Simulation summary

With rev-vdW-DF2, we obtain for PbClI (No. 129) a crystallographic density D<sub>x</sub> of 6.705 g/cc, an average nearest-neighbor distance of 3.154 angstrom, a unit cell dimension a of 4.678 angstrom, a lattice constant c of 8.363 angstrom and a Pb-site bond length averaged over the 6 nearest neighbours of 3.154 angstrom.
With r2SCAN, we obtain for CaOF (No. 12) a Θ<sub>D</sub> (elastic) of 530.4 K.
Calculations on Sc2HfZr3Zn6 (I4mm) (-1% biaxial strain in the (001) plane) with PET-OMat-S (machine-learned potential) yield a volume per atom of 18.5 Å3/atom.
Calculations on CoCuInSb (No. 10) with r2SCAN yield a crystallographic density D<sub>x</sub> of 8.480 g/cc, an average nearest-neighbor distance of 2.553 angstrom, a unit cell dimension a of 5.035 angstrom, a b lattice parameter of 3.967 angstrom, a lattice constant c of 7.046 angstrom and a lattice angle β of the conventional cell of 91.94 deg.
Calculations on ordered Cd<sub>0.2</sub>Zn<sub>0.8</sub>S<sub>0.4</sub>Se<sub>0.6</sub> (No. 119) with PBEsol yield a hole conductivity effective mass (directional harmonic mean) of 0.263 mₑ, a Voigt–Reuss–Hill shear modulus of 26.69 GPa, a Young's modulus (Voigt–Reuss–Hill average) of 70.73 GPa, a single-crystal elastic constant C11 of 110.3 GPa and a single-crystal elastic constant C12 of 34.35 GPa.
Calculations on Ta2WB6 (R-3m) with r2SCAN yield a volume per atom of 9.0 Å3/atom.
With r2SCAN, we obtain for Mg3Ni2PdGa3 (P-6) (+1% uniaxial strain along [11-20]) an average transverse strain of -0.350 %.
Calculations on SrCu7O12 (Im-3) with PBEsol yield a formation energy of -0.77 eV per atom.
With r2SCAN, we obtain for PdAu<sub>2</sub>Sn<sub>4</sub> (No. 166) a volume per atom of 23.0 Å3/atom.
Calculations on silver cyanide (No. 160) (-1% (11-20) biaxial strain) with r2SCAN+D3(BJ) (remark: doubtful: it relaxed to a cell whose proportions differ from the given one's by over 8%) yield an average electron effective mass of 0.56 mₑ.
Calculations on Co4Ni3Ag (P-4m2) with EAM (force field) yield a bulk modulus K of 146 GPa.
Calculations on W3MoO12 (I4mm) with HSE06 (remark: doubtful: it includes the strain energy of another functional's geometry) yield a formation energy of -2.06 eV per atom.